First-principles data

When a neutral In vacancy (site 3 of 3) in Au7In6Sb2 (P-3m1) (45-atom cell) is calculated with GGA-PBEsol, the near-Fermi-level density of states (DOS, window half-width ≈ 0.4 eV) is 0.382 states/eV per atom.
When RhMnAsO (P4/nmm) is calculated with r2SCAN+rVV10, the near-Fermi-level density of states (DOS, window half-width ≈ 0.4 eV) is 0.226 states/eV per atom and the largest atomic spin magnetic moment is 3.938 Bohr magnetons.
When a neutral vacancy on the Mg sublattice (next to 10 Mg and 2 Sn) in SnYMg14 (P-6m2) (supercell of 32 atoms) is calculated with TPSS, the near-Fermi-level density of states (DOS, window half-width ≈ 0.4 eV) is 0.528 states/eV per atom.
We ran LDA on Re substituting for W in Al2WTi3 (P4/mmm) (1/4 substitution) and found that its near-Fermi-level density of states (DOS, window half-width ≈ 0.4 eV) is 0.751 states/eV per atom.
We ran GGA-PBEsol on a neutral Zn vacancy (8-fold site) in Sr3YZn4 (P4/mmm) (32-atom cell) and found that its near-Fermi-level density of states (DOS, window half-width ≈ 0.4 eV) is 0.707 states/eV per atom.
We ran vdW-DF3-opt2 on a neutral vacancy on the Mg sublattice (site 2 of 2) in YMg2Si2 (P4/mmm) (supercell of 30 atoms) and found that its near-Fermi-level density of states (DOS, window half-width ≈ 0.4 eV) is 0.332 states/eV per atom.
We ran BEEF-vdW on a neutral Ru antisite on the Ta site in PdPtRuTa (Pmmm) (supercell of 32 atoms) and found that its near-Fermi-level density of states (DOS, window half-width ≈ 0.4 eV) is 0.827 states/eV per atom.
When a neutral vacancy on the S sublattice (next to 2 Mo and 1 Ti) in ordered TiW0.5Mo0.5S4 (Pmm2) (supercell of 24 atoms) is calculated with HSE06+D3(BJ), the near-Fermi-level density of states (DOS, window half-width ≈ 0.4 eV) is 0.220 states/eV per atom.
When AlPtHf (P-62c) is calculated with HSE, the near-Fermi-level density of states (DOS, window half-width ≈ 0.4 eV) is 0.283 states/eV per atom.
When Pb substituting for Sb in Ti2Ni9Sb (P4/mmm) (1 in 4) is calculated with LDA, the near-Fermi-level density of states (DOS, window half-width ≈ 0.4 eV) is 0.472 states/eV per atom.
When a neutral Y antisite on the Po site in YPo (Fm-3m) (supercell of 32 atoms) is calculated with vdW-DF2, the near-Fermi-level density of states (DOS, window half-width ≈ 0.4 eV) is 0.801 states/eV per atom.
We ran HSE on C substituting for N (site 2 of 2) in InHf4N3 (P63/mmc) (1/18 substitution) and found that its near-Fermi-level density of states (DOS, window half-width ≈ 0.4 eV) is 0.184 states/eV per atom.